formula	case	functional	remark	result
amorphous HfOF2 model	ligand transfer F* + Sn(acac)2 → acac* + SnF(acac), which hands acac to a top Hf atom (originally bonded to 6 F), cell area 1.39 nm²	r²SCAN+rVV10	one site of one small amorphous model	Bader charge of the reacting F at the TS -0.69 e; Bader charge of the reacting Hf at the TS 2.90 e; Bader charge of the reacting Sn at the TS 1.49 e
amorphous AlOF model	ligand transfer F* + SnCl4 → Cl* + SnFCl3, which hands Cl to a top Al atom (originally bonded to 4 F and 2 O), cell area 1.39 nm²	r²SCAN+rVV10	one site of one small amorphous model; the starting site has a lower form	Bader charge of the reacting F at the TS -0.81 e; Bader charge of the reacting Sn at the TS 2.20 e; Bader charge of the reacting Cl at the TS -0.83 e